Simulation summary

With harmonic transition-state theory on rev-vdW-DF2, we obtain for the reaction MoH2Cp2* → MoHCp2* + H* on Mo(321) precovered with 10.8 H per nm² (1.67 nm² cell) (remark: this method missed its lab check on clean surfaces' barriers; an adsorbate's ring lies on the surface, and has nearly left its metal; may be too fast, as any rise to the separated fragments isn't counted) a log10 of the forward rate constant in s⁻¹ (200 °C) of 12.4, a log10 of the forward rate constant in s⁻¹ (300 °C) of 12.5 and a log10 of the forward rate constant in s⁻¹ (400 °C) of 12.5. Calculations on an unsupported 1.3-nm-thick nanosheet with (0001) faces, made of TaN in P$\bar{6}$m2 (9 atomic layers, both faces Ta-terminated, with 6.7 Cl atoms/nm² adsorbed in an ordered layer on the top face, 300 K, current along [11-20], by projection on atomic spheres) with r²SCAN (remark: a slightly lower magnetic state may exist; the adsorbed atoms are so close that they probably repel and overlap) yield a share of the ballistic conductance (layer 6 from the top, N) of 0.2 %, a share of the ballistic conductance (layer 7 from the top, Ta) of 7.3 %, a share of the ballistic conductance (layer 8 from the top, N) of 3.4 % and a share of the ballistic conductance (layer 9 from the top, Ta) of 76.8 %. Calculations on migration of the C interstitial in HfB$_2$ in P6/mmm (at the highest saddle for diffusion within the (001) plane, C next to 2 B, host B displaced off the lattice sites) with r²SCAN yield a vibrational energy ħω of C in the fixed host (lower of two modes across the path) of 53 meV and a vibrational energy ħω of C in the fixed host (higher of two modes across the path) of 143 meV. With LDA on r²SCAN+rVV10 geometries, we obtain for a polar Pca2_1 ZrO$_2$(001) slab between the C faces of two TaC(111) electrodes shorted together (8 cation planes thick, rock-salt TaC strained to fit the film, abrupt single-domain model, polarization counted from cubic fluorite) (remark: the same calculation in HSE06 missed its lab check; an electrode reconstructed) an electron barrier (interface that the polarization points toward) of 1.97 eV and a hole barrier (interface that the polarization points toward) of 1.89 eV.